According to r2SCAN+U+rVV10, (O2)Mn2F9 [C2/c] has a stiffness matrix element C11 of 77.6 GPa, a stiffness matrix element C12 of 17.4 GPa, a stiffness matrix element C13 of 22.3 GPa, a stiffness matrix element C22 of 40.7 GPa, a stiffness matrix element C23 of 26.3 GPa and a stiffness matrix element C33 of 48.5 GPa.
According to DFT-r2SCAN, Ti2CuSi4 [Cmcm] has a stiffness matrix element C44 of 127 GPa, a stiffness matrix element C55 of 139 GPa and a stiffness matrix element C66 of 121 GPa.
According to DFT-r2SCAN, La3Sc2S7 [Cm] has a stiffness matrix element C46 of -6.0 GPa.
At the DFT-r2SCAN level, Sr5Ga4 [C2/m] shows a stiffness matrix element C46 of 3.9 GPa.
At the r2SCAN+rVV10 level, C5H9N9O2S [P-1] shows a stiffness matrix element C24 of 4.7 GPa, a stiffness matrix element C25 of -2.6 GPa, a stiffness matrix element C26 of -12.1 GPa, a stiffness matrix element C34 of 6.6 GPa, a stiffness matrix element C35 of 5.7 GPa and a stiffness matrix element C36 of -3.6 GPa.
According to r2SCAN+rVV10, SnGeS2 [Pmn21] has a stiffness matrix element C44 of 25.2 GPa, a stiffness matrix element C55 of 39.0 GPa and a stiffness matrix element C66 of 26.8 GPa.
According to r2SCAN+rVV10, C7H5CuN5O3 [P-1] has a stiffness matrix element C11 of 42.6 GPa, a stiffness matrix element C12 of 20.7 GPa, a stiffness matrix element C13 of 16.7 GPa, a stiffness matrix element C22 of 44.8 GPa, a stiffness matrix element C23 of 16.7 GPa and a stiffness matrix element C33 of 26.2 GPa.
At the DFT-r2SCAN level, YW2Si2C [P4/mmm] shows a stiffness matrix element C11 of 458 GPa, a stiffness matrix element C12 of 82.8 GPa, a stiffness matrix element C13 of 105 GPa, a stiffness matrix element C33 of 313 GPa, a stiffness matrix element C44 of 75.1 GPa and a stiffness matrix element C66 of 77.9 GPa.